First-principles data

When the Br_O defect (site 5 of 5) in β-V2O5 (P21/m) (1 out of 20) is calculated with HSE06+D3(BJ) (remark: doubtful: it includes the strain energy of another functional's geometry), the ΔE_sub is 5.14 eV.
When the Lu_Ti defect in MoSi2-type Ti2Pd (1 out of 18) is calculated with r²SCAN, the ΔE_sub is 0.55 eV.
When Zr substituting for Th (8-fold site) in Th5Pb3 (P63/mcm) (1 in 20) is calculated with BEEF-vdW, the ΔE_sub is 0.14 eV.
When the Ti_Y defect in Ba2CaYTe4 (P2/m) (1 out of 4) is calculated with MACE-MPA-0 (machine-learned potential), the ΔE_sub is 2.48 eV.
We ran PET-OMat-S (machine-learned potential) on the Sb_Te defect (site 3 of 3) in HfSnS2Te2 (Cm) (1 out of 12) and found that its ΔE_sub is 0.90 eV.
When the Zn_Hg defect in CdHgS2 (R3m) (1 out of 7) is calculated with LAK (remark: doubtful: it includes the strain energy of another functional's geometry), the ΔE_sub is -2.04 eV.
We ran SevenNet-l3i5 (machine-learned potential) on the Sr_Cs defect in CsZn4P3 (P4/mmm) (1 out of 4) and found that its ΔE_sub is -0.57 eV.
We ran r2SCAN+SOC on the Al_Sn defect in La4Sn3 (I-43d) (1 out of 12) and found that its ΔE_sub is 1.84 eV.
When the Cd_Mo defect in MoP2 (Cmc21) (1 out of 12) is calculated with HSE06 (remark: doubtful: it includes the strain energy of another functional's geometry), the ΔE_sub is 4.81 eV.
When the Cu_Co defect (site 3 of 3) in Ti2Co3Sn2 (R3m) (1 out of 12) is calculated with PET-OMat-S (machine-learned potential), the ΔE_sub is 0.57 eV.
When the Ta_Nb defect in Heusler NbNi2Ga (1 out of 8) is calculated with GGA-PBEsol, the ΔE_sub is -0.03 eV.
When the Ba_Sr defect in SrSi2 (R-3m) (1 out of 8) is calculated with GGA-PBEsol, the ΔE_sub is 0.16 eV.
We ran r2SCAN+SOC on the Ga_Ge defect in LaTaGe (P4/nmm) (1 out of 8) (remark: doubtful: it includes the strain energy of another functional's geometry) and found that its ΔE_sub is 0.86 eV.
We ran HSE06 on Cu substituting for Zn (site 2 of 2) in BeHgZn2S4 (R3m) (1 in 8) (remark: doubtful: it includes the strain energy of another functional's geometry) and found that its ΔE_sub is 1.94 eV.
When the Sn_Cr defect in CrGa2AlO6 (R3) (1 out of 4) is calculated with r²SCAN (remark: doubtful), the ΔE_sub is 4.26 eV.
When the Ag_Sr defect in Sr2SnO4 (P42/ncm) (1 out of 8) is calculated with GGA-PBEsol, the ΔE_sub is 7.04 eV.
When the Te_Se defect (6-fold site) in paraguanajuatite (Bi2Se3) (1 out of 21) is calculated with rVV10, the ΔE_sub is 0.52 eV.
When the Fe_Ni defect in CoNi2Al4 (R-3m) (1 out of 8) is calculated with HSE06, the ΔE_sub is 2.57 eV.
We ran MS-PBEl on the Mo_Ti defect (site 1 of 3) in Ti5Si (Cmmm) (1 out of 30) (remark: doubtful: it includes the strain energy of another functional's geometry) and found that its ΔE_sub is 0.23 eV.
We ran GGA-PBEsol on the Cu_Sn defect (site 2 of 2) in Sn3Sb2Se6 (P-31m) (1 out of 9) and found that its ΔE_sub is 0.89 eV.
We ran r²SCAN on the S_O defect in PbO2 (Pnnm) (1 out of 16) (remark: doubtful: it includes the strain energy of another functional's geometry) and found that its ΔE_sub is 2.42 eV.
We ran TM on Bi substituting for In (site 1 of 2) in In3Te4 (R-3m) (1 in 12) (remark: doubtful: it includes the strain energy of another functional's geometry) and found that its ΔE_sub is 0.46 eV.
When the Si_B defect in GaAlBN3 (P21) (1 out of 6) is calculated with HSE06 (remark: doubtful: it includes the strain energy of another functional's geometry), the ΔE_sub is 2.59 eV.
When the Al_Ga defect (site 2 of 2) in In2GeGa2Te5 (Cm) (1 out of 6) is calculated with r²SCAN, the ΔE_sub is -0.18 eV.
We ran HSE06 on the Cu_Nb defect in fergusonite YNbO4 (C2/c) (1 out of 4) and found that its ΔE_sub is 13.79 eV.
We ran MS-PBEl on the In_Ge defect in Sc2GeSe4 (I41/amd) (1 out of 4) (remark: doubtful: it includes the strain energy of another functional's geometry) and found that its ΔE_sub is -0.56 eV.
We ran GGA-PBEsol on Si substituting for P in CoPSe (Pca21) (1 in 8) and found that its ΔE_sub is 1.09 eV.
We ran r2SCAN+rVV10 on K substituting for Ba in BaMnCO3F2 (P63/m) (1 in 6) and found that its ΔE_sub is 3.58 eV.
We ran PET-MAD-S 1.6 (machine-learned potential) on the Na_Mg defect in MgAuBiTe3 (P21/m) (1 out of 4) and found that its ΔE_sub is -0.05 eV.
When the Al_In defect in InGa3As2Sb2 (C2) (1 out of 4) is calculated with GGA-PBEsol, the ΔE_sub is -0.27 eV.
We ran PET-MAD-S 1.6 (machine-learned potential) on the Mo_Zr defect in Mg3ZrCu4 (R-3m) (1 out of 4) and found that its ΔE_sub is 1.57 eV.
When the Rb_Ba defect in BaMgSiS4 (P21/m) (1 out of 4) is calculated with GGA-PBEsol (remark: doubtful), the ΔE_sub is 2.76 eV.